First-principles data

According to vdW-DF-C09, SiBiTe3 [P-31m] has a V/N of 33 Å3/atom.